Simulation summary

| Compound | Space group | Case | Theory | Remark | ΔE_sub [eV] |
|---|---|---|---|---|---|
| trigonal Ga3Al3P5Sb | P3m1 | Si-on-Al substitution (SiAl) (site 1 of 3), 1 out of 9 | r2SCAN+SOC | doubtful: it includes the strain energy of another functional's geometry | 2.15 |
| rhombohedral Sn4SbP2 | R-3m | In-on-Sn substitution (InSn) (6-fold site), 1 out of 16 | PBEsol | - | 0.02 |
| orthorhombic Ni5B3 | Fmmm | Zn-on-Ni substitution (ZnNi) (4-fold site), 1 out of 20 | PBEsol | - | 1.20 |
| tetragonal MgLa2Si2 | P4/mbm | Ce-on-La substitution (CeLa), 1 out of 12 | PBEsol | - | 0.35 |
| rhombohedral SrRu2IrGa4 | R-3m | Pt-on-Ir substitution (PtIr), 1 out of 4 | r2SCAN+rVV10+SOC | doubtful: it includes the strain energy of another functional's geometry | -0.42 |
| tetragonal ScPt2Ag | I4/mmm | Cd-on-Ag substitution (CdAg), 1 out of 8 | SG4 | - | -0.33 |
| HfPdCuIn | F-43m | Au substituting for Pd, 1 in 8 | r2SCAN | - | 0.57 |
| inverse perovskite Ba3SiO | - | S-on-O substitution (SO), 1 out of 8 | PBEsol | - | 1.84 |